DFT results

Compound  Space group  System  Theory  Remark  Result
germanium-I  -  substitutional S next to substitutional Sn, N↑ − N↓ equivalent to 0 μB at q = +2 and 1 μB at q = +1  HISS  such barriers missed their lab check, and real ones can be far lower  electron capture barrier from Marcus theory (initial charge state +2) 1.54 eV; ΔE_b for hole capture, q = +1 (classical, from potential energy curves along the configuration coordinate) 1.18 eV; hole capture barrier from Marcus theory (initial charge state +1) 1.60 eV
corundum (aluminium oxide)  -  C incorporated on the O sublattice, total spin moment of 0 μB in the +6 charge state and 1 μB in the +5 charge state, with a metastable structure in the +5 charge state  HSE06  it has rearranged away from the named sites; one charge is never the lowest (negative U); the same atoms are lower as another defect; an unsure charge correction; such barriers missed their lab check, and real ones can be far lower  electron capture barrier from Marcus theory (initial charge state +6) 1.85 eV; ΔE_b for hole capture, q = +5 (classical, from potential energy curves along the configuration coordinate) 0.11 eV; hole capture barrier from Marcus theory (initial charge state +5) 0.08 eV
baddeleyite (zirconium oxide)  -  Zr self-interstitial, N↑ − N↓ equivalent to 0 μB at q = +4 and 1 μB at q = +3  HSE06  an unsure charge correction; such barriers missed their lab check, and real ones can be far lower  electron capture barrier from Marcus theory (initial charge state +4) 0.66 eV
β-Ga2O3  C2/m  Re on Ga's site, on the Ga site with 6 O neighbours at a mean 2.00 Å, net spin 0 μB at charge +4 and 1 μB at charge +3, in a metastable form at charge +4  DD-r2SCAN  the carrier changes its orbital on the way; such barriers missed their lab check, and real ones can be far lower  electron capture barrier from Marcus theory (initial charge state +4) 2.50 eV
beta-silicon nitride  -  O incorporated on the N sublattice next to the N vacancy, first N site 3-coordinate by Si, mean 1.73 Å, second N site 3-coordinate by Si, mean 1.74 Å, spin-only moments 1 μB (charge +1) and 0 μB (charge 0)  HISS  one charge is never the lowest (negative U); such barriers missed their lab check, and real ones can be far lower  electron capture barrier from Marcus theory (initial charge state +1) 2.36 eV; ΔE_b for hole capture, q = 0 (classical, from potential energy curves along the configuration coordinate) 0.33 eV; hole capture barrier from Marcus theory (initial charge state 0) 0.23 eV
bromellite (beryllia)  -  Li incorporated on the Be sublattice, N↑ − N↓ equivalent to 2 μB at q = +1 and 1 μB at q = 0  HISS  from an extrapolated curve; such barriers missed their lab check, and real ones can be far lower  hole capture barrier from Marcus theory (initial charge state 0) 0.13 eV
4H-silicon carbide  -  Si antisite on the C site next to a H interstitial defect, C k-site, spin moment 0 μB at q = +1, 1 μB at q = 0, not the ground-state structure at q = 0 but a metastable one  r²SCAN  one charge is never the lowest (negative U); such barriers missed their lab check, and real ones can be far lower  electron capture barrier from Marcus theory (initial charge state +1) 0.02 eV; ΔE_b for hole capture, q = 0 (classical, from potential energy curves along the configuration coordinate) 0.49 eV; hole capture barrier from Marcus theory (initial charge state 0) 0.63 eV
c-silicon  -  substitutional Bi next to a Si self-interstitial, N↑ − N↓ equivalent to 0 μB at q = +3 and 1 μB at q = +2  DD-r2SCAN  one charge is never the lowest (negative U); the pair isn't bound at some charges; the carrier changes its orbital on the way; such barriers missed their lab check, and real ones can be far lower  electron capture barrier from Marcus theory (initial charge state +3) 0.36 eV; ΔE_b for hole capture, q = +2 (classical, from potential energy curves along the configuration coordinate) 0.01 eV; hole capture barrier from Marcus theory (initial charge state +2) 0.00 eV
hafnium dioxide  No. 29  O self-interstitial, total spin moment of 0 μB in the +2 charge state and 1 μB in the +1 charge state, with a metastable structure in the +1 charge state  HISS  a lower electronic state was found; one charge is never the lowest (negative U); the carrier changes its orbital on the way; such barriers missed their lab check, and real ones can be far lower  electron capture barrier from Marcus theory (initial charge state +2) 0.05 eV; ΔE_b for hole capture, q = +1 (classical, from potential energy curves along the configuration coordinate) 0.01 eV; hole capture barrier from Marcus theory (initial charge state +1) 0.04 eV
alpha-quartz silicon dioxide  -  C incorporated on the Si sublattice next to a H interstitial defect, total spin moment of 0 μB in the +1 charge state and 1 μB in the 0 charge state, with a metastable structure in the 0 charge state  r²SCAN  one charge is never the lowest (negative U); one vibration describes it poorly; such barriers missed their lab check, and real ones can be far lower  electron capture barrier from Marcus theory (initial charge state +1) 0.00 eV; ΔE_b for hole capture, q = 0 (classical, from potential energy curves along the configuration coordinate) 0.54 eV; hole capture barrier from Marcus theory (initial charge state 0) 0.40 eV
zinc-blende gallium(III) arsenide  -  Rh interstitial defect, N↑ − N↓ equivalent to 1 μB at q = 0 and 0 μB at q = -1  DD-r2SCAN  other motions may carry the capture; one vibration describes it poorly; such barriers missed their lab check, and real ones can be far lower  hole capture barrier from Marcus theory (initial charge state -1) 0.20 eV
rutile stannic oxide  -  Sn vacancy, total spin moment of 1 μB in the -1 charge state and 2 μB in the -2 charge state, with a metastable structure in the -1 charge state  DD-r2SCAN  may be a broken-symmetry spin state; one charge is never the lowest (negative U); the carrier changes its orbital on the way; such barriers missed their lab check, and real ones can be far lower  electron capture barrier from Marcus theory (initial charge state -1) 0.03 eV; hole capture barrier from Marcus theory (initial charge state -2) 0.24 eV
wurtzite AlN  P63mc  Si on Al's site next to a vacancy of N, net spin 0 μB at charge 0 and 1 μB at charge -1  HISS  such barriers missed their lab check, and real ones can be far lower  electron capture barrier from Marcus theory (initial charge state 0) 0.05 eV
zinc-blende SiGe  F-43m  B on Si's site next to a vacancy of Si, an ordered alloy, net spin 0 μB at charge +1 and 1 μB at charge 0  HISS  the same atoms are lower as another defect; such barriers missed their lab check, and real ones can be far lower  electron capture barrier from Marcus theory (initial charge state +1) 1.81 eV; ΔE_b for hole capture, q = 0 (classical, from potential energy curves along the configuration coordinate) 0.04 eV; hole capture barrier from Marcus theory (initial charge state 0) 0.06 eV
cubic yttrium(III) oxide  -  N incorporated on the O sublattice, total spin moment of 1 μB in the +4 charge state and 2 μB in the +3 charge state, with a metastable structure in the +3 charge state  HISS  it has rearranged away from the named sites; one charge is never the lowest (negative U); a lower electronic state was found; such barriers missed their lab check, and real ones can be far lower  electron capture barrier from Marcus theory (initial charge state +4) 0.76 eV
zinc-blende InP  F-43m  Ge on P's site, net spin 1 μB at charge 0 and 0 μB at charge -1  r²SCAN  from an extrapolated curve; such barriers missed their lab check, and real ones can be far lower  electron capture barrier from Marcus theory (initial charge state 0) 1.87 eV; ΔE_b for hole capture, q = -1 (classical, from potential energy curves along the configuration coordinate) 0.03 eV; hole capture barrier from Marcus theory (initial charge state -1) 0.01 eV
C  Fd-3m  Sn on C's site next to a vacancy of C, net spin 1 μB at charge +1 and 2 μB at charge 0  HISS  such barriers missed their lab check, and real ones can be far lower  hole capture barrier from Marcus theory (initial charge state 0) 1.95 eV
tetragonal SrTiO3  I4/mcm  Pd on Ti's site, net spin 0 μB at charge 0 and 1 μB at charge -1  HISS  depends on the cell's size; may include a distortion of the host itself; such barriers missed their lab check, and real ones can be far lower  electron capture barrier from Marcus theory (initial charge state 0) 0.00 eV; ΔE_b for hole capture, q = -1 (classical, from potential energy curves along the configuration coordinate) 0.33 eV; hole capture barrier from Marcus theory (initial charge state -1) 0.25 eV
cubic scandium(III) oxide  -  O vacancy, N↑ − N↓ equivalent to 0 μB at q = 0 and 1 μB at q = -1  r²SCAN  one charge would lose its carrier to a band; from an extrapolated curve; such barriers missed their lab check, and real ones can be far lower  electron capture barrier from Marcus theory (initial charge state 0) 0.21 eV
rutile titania  No. 136  Tc incorporated on the Ti sublattice, N↑ − N↓ equivalent to 3 μB at q = -2 and 4 μB at q = -3  DD-r2SCAN  depends on the cell's size; from an extrapolated curve; such barriers missed their lab check, and real ones can be far lower  electron capture barrier from Marcus theory (initial charge state -2) 0.01 eV
cubic indium sesquioxide  -  Se incorporated on the O sublattice, N↑ − N↓ equivalent to 1 μB at q = +5 and 0 μB at q = +4  DD-r2SCAN  it has rearranged away from the named sites; one charge is never the lowest (negative U); an unsure charge correction; such barriers missed their lab check, and real ones can be far lower  electron capture barrier from Marcus theory (initial charge state +5) 0.93 eV
rhombohedral LaAlO3  R-3c  vanadium (V, which isn't a vacancy) on Al's site, net spin 1 μB at charge +1 and 2 μB at charge 0  HISS  the carrier changes its orbital on the way; such barriers missed their lab check, and real ones can be far lower  electron capture barrier from Marcus theory (initial charge state +1) 1.00 eV; hole capture barrier from Marcus theory (initial charge state 0) 0.69 eV
HfZrO4  Pc  Y on Zr's site next to a vacancy of O, on the O site with 1 Hf + 2 Zr neighbours at a mean 2.11 Å, net spin 0 μB at charge +1 and 1 μB at charge 0  HSE06  such barriers missed their lab check, and real ones can be far lower  electron capture barrier from Marcus theory (initial charge state +1) 0.07 eV
zinc-blende ZnS  -  S vacancy, N↑ − N↓ equivalent to 0 μB at q = +2 and 1 μB at q = +1  r²SCAN  one charge is never the lowest (negative U); such barriers missed their lab check, and real ones can be far lower  electron capture barrier from Marcus theory (initial charge state +2) 0.01 eV; ΔE_b for hole capture, q = +1 (classical, from potential energy curves along the configuration coordinate) 0.08 eV; hole capture barrier from Marcus theory (initial charge state +1) 0.11 eV
hexagonal lanthanum(III) oxide  No. 164  Sb incorporated on the La sublattice, N↑ − N↓ equivalent to 0 μB at q = 0 and 1 μB at q = -1  HISS  one charge is never the lowest (negative U); the host also self-traps holes; from an extrapolated curve; such barriers missed their lab check, and real ones can be far lower  hole capture barrier from Marcus theory (initial charge state -1) 1.13 eV
sinoite (disilicon dinitride oxide)  -  Sb incorporated on the Si sublattice, N↑ − N↓ equivalent to 0 μB at q = +1 and 1 μB at q = 0  r²SCAN  other motions may carry the capture; such barriers missed their lab check, and real ones can be far lower  electron capture barrier from Marcus theory (initial charge state +1) 0.39 eV
rutile germanium oxide  -  Ga incorporated on the Ge sublattice, N↑ − N↓ equivalent to 1 μB at q = 0 and 0 μB at q = -1  DD-r2SCAN  the carrier changes its orbital on the way; from an extrapolated curve; such barriers missed their lab check, and real ones can be far lower  electron capture barrier from Marcus theory (initial charge state 0) 1.26 eV; ΔE_b for hole capture, q = -1 (classical, from potential energy curves along the configuration coordinate) 0.04 eV; hole capture barrier from Marcus theory (initial charge state -1) 0.04 eV
wurtzite gallium(III) nitride  No. 186  Mn incorporated on the Ga sublattice next to the N vacancy, N↑ − N↓ equivalent to 3 μB at q = +2 and 4 μB at q = +1  HISS  a lower electronic state was found; such barriers missed their lab check, and real ones can be far lower  electron capture barrier from Marcus theory (initial charge state +2) 2.16 eV; ΔE_b for hole capture, q = +1 (classical, from potential energy curves along the configuration coordinate) 0.00 eV; hole capture barrier from Marcus theory (initial charge state +1) 0.00 eV
magnesia  No. 225  Re incorporated on the Mg sublattice, N↑ − N↓ equivalent to 2 μB at q = +3 and 3 μB at q = +2  DD-r2SCAN  the carrier changes its orbital on the way; such barriers missed their lab check, and real ones can be far lower  hole capture barrier from Marcus theory (initial charge state +2) 0.06 eV